First-principles data

When MgNiO3 (C2/m) is calculated with r²SCAN+U, the atomic volume is 10 Å^3/atom.
In the lab, Na3Bi (P63/mmc) shows a density of 3.7 g/cm³ (hexagonal, calculated density). We ran r²SCAN+rVV10 on hexagonal sodium bismuthide (P63/mmc) and found that its density is 3.81 g/cm3, its decomposition energy ΔE_d (compound minus competing phases) is -127 meV per atom and its cohesive energy per atom is 1.98 eV atom⁻¹.